crystal	symmetry	system	functional	remark	result
silver orthovanadate (Ag<sub>3</sub>VO<sub>4</sub>)	P-1	biaxially strained by +2% in the (001) plane	PET-OMAD-S (machine-learned potential)	-	energy relative to the unstrained structure 1.886 meV per atom; mean in-plane stress σ<sub>∥</sub> (positive = tensile) 1.088 GPa
ordered BaI<sub>0.25</sub>Cl<sub>1.75</sub>	Pm	-	r2SCAN+SOC	-	volume 31.1 Å^3/atom
InGaSb2N4	P3m1	-	DFT-PBEsol	-	ΔH<sub>f</sub> 0.28 eV/atom
3C-silicon carbide	-	-	GFN1-xTB (tight binding)	-	E − E(P63mc, form 1) -10.70 meV per atom
GeSi<sub>2</sub>O<sub>6</sub>	C2	biaxially strained by -0.8% in the (001) plane	DFT-PBEsol	-	energy relative to the unstrained structure 0.636 meV per atom; mean in-plane stress σ<sub>∥</sub> (positive = tensile) -0.610 GPa
Li<sub>2</sub>Si	R-3m	-1% uniaxial deformation along [0001]	DFT-PBEsol	-	volume 16.5 Å^3/atom
CdHgZn<sub>2</sub>S<sub>4</sub>	P3m1	-	SevenNet-l3i5+D3(BJ) (machine-learned potential)	without LO-TO splitting	ω<sub>max</sub>(Γ) 329 cm-1
Sn<sub>2</sub>Si<sub>5</sub>	Imma	-	PET-OMat-S (machine-learned potential)	without LO-TO splitting	ω<sub>max</sub>(Γ) 496 cm-1
NbTi<sub>3</sub>Ge<sub>4</sub>	Pmmm	-	RPBE	-	density of electronic states g(E) within roughly 0.2 eV on either side of the Fermi level 0.579 states/eV per atom
SbTaCl<sub>8</sub>	Cmmm	-	optB88-vdW	-	electron effective mass 0.57 m_0
ordered CuS<sub>0.5</sub>Se<sub>0.5</sub>	P3m1	-	MACE-MPA-0 (machine-learned potential)	without LO-TO splitting	ω<sub>max</sub>(Γ) 283 cm-1
L12 NiPt3	Pm-3m	-3.6% biaxial strain in the (110) plane	DFT-PBE	-	magnetization M 0.00 μB per atom
gadolinium scandate (GdScO<sub>3</sub>)	P3m1	at the lattice parameters of LaScO<sub>3</sub>	DFT-PBE	-	magnetization M 1.40 μB per atom
KMgLaH<sub>6</sub>	P3m1	-	MACE-MPA-0 (machine-learned potential)	-	softest optical mode frequency at q = 0 (negative if unstable) -238.4 cm-1
MgCdSeTe	Pmm2	on the lattice of MgZnSeTe	DFT-PBEsol	without LO-TO splitting	ω<sub>max</sub>(Γ) 328 cm-1
Na3VP2Cl2	Fmm2	-	DFT-PBE	-	ΔH<sub>f</sub> -0.73 eV/atom